Ni4InSn6 (100) surface [I-42m], 10.1-Å-thick slab by BEEF-vdW => density of states within about 0.2 eV of the Fermi energy 0.581 states/eV per atom
TiCo4Ni [F-43m] by r2SCAN (remark: doubtful) => calculated band gap 0.0 eV
TiAu2Cu [P4/mmm], platinum replacing gold (PtAu), 1 of 16 replaced by PET-OMat-S (machine-learned potential) (remark: doubtful: the cells may differ in a second way, such as a distortion that only some of them made, so their differences needn't come from the stated change) => energy of substitution -0.6 eV
HfWC [P31m], Nb substituting for W, 16.7% Nb by LAK => density of states within about 0.4 eV of the Fermi energy 0.458 states/eV per atom
PtAu4 (101) surface [I4/m], 6.9-Å-thick slab by HSE06 => calculated band gap 0.0 eV
Zr4InGeN2 [P-6m2] by MACE-MPA-0 (machine-learned potential) => V/N 17 Å³/atom
Ga5AlAsSb5 [Pm], neutral aluminum antisite on the gallium site (AlGa) (site 1 of 5), relative to the pure elements, supercell of 24 atoms by r²SCAN+D3(BJ) (remark: doubtful: it includes the strain energy of another functional's geometry) => defect formation energy -0.1 eV
ZrGeO4 [I41/a], Mn substituting for Ge, 25% Mn by r2SCAN => total spin magnetic moment of the cell 3 μ_B, maximum spin magnetic moment on a single atom 2.522 μ_B